At the ωB97M-V/SMD//B3LYP-D4 with 12 explicit outer waters level, the formation of [Hf(C2O4)(OH)2(H2O)3] and H2O from [Hf(OH)4(H2O)2] and C2H2O4 in aqueous solution (ligand, in any protonation state: oxalate) (remark: not checked against measurements, and ωB97M-V/SMD's mean absolute error on binding constants is 1.8 log units) shows a log Keq at 25 °C of 15.7 and a standard reaction free energy ΔG° at 25 °C of -89.8 kJ mol⁻¹.

According to LAK on r2SCAN geometries, a Ga atom (bonded to 4 O; 2.73 Å from the defect) at interstitial H (charge -1; as H on metal; nearest metals Ga at 1.6 Å, In at 2.7 Å, Ga at 2.7 Å, Ga at 2.9 Å and Zn at 2.9 Å) in a-InGaZnO4 at a low density of 5.24 g/cm³ (remark: such values missed their lab check; a learned potential made the glass; usually not the lowest form at this charge) has a ⁷¹Ga C_Q of 21.3 MHz.

At the r2SCAN-D4/SMD//B3LYP-D4 level, the aqueous cleavage of the Si-O bond of SiF2-O in the ring SiF2O(SiH2O)3 (a cluster model of SiO2) by HF (extra explicit waters: 3, etchant: 1 M, mechanism: associative) (remark: this method missed its lab check; in ωB97M-V/SMD it lies below a neighboring minimum, so is no barrier from that side) shows a Gibbs free energy of TS3 (H transfer) relative to the separated reactants at 25 °C of 22.1 kJ mol⁻¹.

According to LAK on r2SCAN geometries, an H atom (neighbours Zn at 1.62 Å (which has 4 O), In at 1.96 Å (5 O); nearest O at 2.60 and 2.70 Å; H at 2.18 Å) at an O vacancy holding two H (charge 0; as two H on metals; the missing O was bonded to 1 In and 3 Zn; nearest metals Zn at 2.1 Å, Zn at 2.1 Å, Zn at 2.3 Å, In at 2.3 Å and Zn at 3.2 Å) in amorphous In-Zn oxide (In:Zn = 1:3) (remark: such values missed their lab check, which had only other elements; a learned potential made the glass) has a ²H QCC (C_Q) of 0.061 MHz and an asymmetry parameter of the nuclear quadrupole interaction of 0.48.

According to r2SCAN on r2SCAN+rVV10 geometries, an N atom (in C8H24N4Ta; bonded to 2 C and Ta; accepting an H bond from O; one of 4 alike) of reacted Ta(NMe2)5 (split into C8H24N4Ta (on O) and C2H6N (on Si)) on SiO2 (amorphous, dried, strained and exposed Si, free OH: 1.4/nm²) (adsorbate coverage of 0.69 per nm²) (remark: one small patch, and a learned potential made the glass; the surface is metastable, as it has a lower form; other products may be lower) has an atoms-in-molecules (AIM) charge on N in the ground state of -1.25 e, a Bader charge on core-ionised N, counting the hole's positive charge of -1.19 e, a Bader electrons gained by the adsorbate upon core-hole creation (overestimates the charge transfer) of 0.13 and a spread of initial-state N 1s binding-energy shifts over like sites (maximum minus minimum) of 0.40 eV.

At the LAK on r2SCAN geometries level, an O atom (bonded to 2 In, 1 Ga and 1 Zn at 1.88 to 2.33 Å) in amorphous mixed oxide of indium, gallium and zinc in the atomic proportions 2:2:1 (pristine, quenched model 3) (remark: such values missed their lab check; a learned potential made the glass; the sign means little, as η is near 1) shows a ¹⁷O QCC (C_Q) of -1.83 MHz.

According to HSE06 on r2SCAN geometries, an O atom (bonded to 3 Ga and 1 Zn at 1.90 to 2.03 Å) in a-GaZnO (Ga:Zn = 5:1) (pristine, quenched model 1) (remark: such values missed their lab check; a learned potential made the glass) has a ¹⁷O QCC (C_Q) of -1.69 MHz.

At the r2SCAN with semicore states level, a Ga atom (bonded to 4 O at 1.84 to 2.00 Å) in amorphous In-Ga-Zn oxide (In:Ga:Zn = 1:2:1) (defect-free, quenched sample 2) (remark: such values missed their lab check; a learned potential made the glass) shows a ⁷¹Ga C_Q of 27.2 MHz.

According to r2SCAN-D4//ωB97X-D3(BJ), the gas-phase dissociation Se(NMe2)2 → Se(NMe2) + NMe2 (remark: not checked against measurements) has a BDE(0 K) of 1.54 eV.

At the r2SCAN meta-GGA level, the recoil ejection of Cl from the surface of Si0.5Ge0.5(100)-(2×1), with one H on each dimer atom, then modified (added HCl: 0.8 per nm²) (kick along the outward normal to the Cl atom, which has 1 Cl-Si bond to the surface and is outermost, 1.22 nm² cell at 0 K) (remark: not checked against measurements) shows an unrelaxed removal energy of neutral Cl (all atoms fixed) of 4.15 eV.

At the rev-vdW-DF2 level, the reaction Mo(NH3)(CO)4* → Mo(NH3)(CO)3* + CO* on Mo/N-terminated β-Mo2N(001) (remark: this method puts whole depositions too far uphill) shows a reaction energy relative to isolated adsorbed species, without coadsorbate interactions of -0.30 eV.

According to DD-PBE0 on r2SCAN+rVV10 geometries, TiO2:Hf (rutile, 6 Hf_Ti in 8 f.u.) (one SQS supercell relaxed to zero stress, Cm symmetry) (remark: not checked against measurements) has a computed VBM–CBM gap of 4.48 eV.

According to r2SCAN meta-GGA, hexagonal AlN in P6_3mc (wurtzite-type, uniaxial tension along [0001] superimposed on a constant 4 GPa hydrostatic pressure, other stresses relaxed, stress and strain excluding the hydrostatic preload) has a strain perpendicular to both the pulling direction and [2-1-10] at 15% axial extension of -1.5 %, a strain perpendicular to both the pulling direction and [2-1-10] at 17.5% axial extension of -1.5 %, a strain perpendicular to both the pulling direction and [2-1-10] at 18.8% axial extension of -1.4 % and a strain perpendicular to both the pulling direction and [2-1-10] at 20% axial extension of -1.3 %.

According to r2SCAN+rVV10, the reaction [C11H19O2]* + HfCp(NMe2)3 → NMe2* + [C11H19O2]Hf(C5H5)(NMe2)2* (HfCp(NMe2)3 = (cyclopentadienyl)tris(dimethylamido)hafnium) at a full inhibitor layer of 2,2,6,6-tetramethyl-3,5-heptanedione (enol) (bound by Hthd → C11H19O2* + ½ H2; 1.3 per nm²) on clean Cu(111) (1.48 nm² supercell) (remark: not checked against measurements; from a constrained structure, not a true saddle; the top may be a constrained point on the way into the layer) has a TS energy relative to separated reactants of 0.72 eV and a reaction barrier from the adsorbed state of 1.69 eV.

According to optB88-vdW//rev-vdW-DF2, CH3OH* → CH3* + OH* on Mo(110) (remark: not checked against measurements) has a reaction energy relative to isolated adsorbed species, without coadsorbate interactions of -1.91 eV.

At the rev-vdW-DF2//r2SCAN+rVV10 level, the ligand transfer O* + CF4 → O-CF3* + F*, which hands F to a top Hf atom (originally bonded to 6 O) on bare monoclinic HfO2(-111) (1.31 nm² cell) (remark: not checked against measurements; the ligand ends on another atom) shows an energy change of reaction from isolated reactants to product, best site found of -2.33 eV.